Simulation summary

Formula & Case & Theory & Remark & Mean static electronic polarizability ⟨α⟩ [Å^3] \\
\hline
gaseous TaOI2 & name: diiodooxotantalum & ωB97M-V without VV10//ωB97X-D3(BJ) & not checked against measurements & 16.7 \\
gaseous CHF2CF2 & name: 1,1,2,2-tetrafluoroethyl radical & ωB97M-V without VV10//ωB97X-D3(BJ) & not checked against measurements & 4.53 \\
gaseous GaMe2(Me-amd) & name: (N,N'-dimethylacetamidinato)dimethylgallium & ωB97M-V without VV10//ωB97X-D3(BJ) & not checked against measurements & 17.9 \\
gaseous Sb(CF3)3 & name: tris(trifluoromethyl)antimony & ωB97M-V without VV10//ωB97X-D3(BJ) & not checked against measurements & 13.0 \\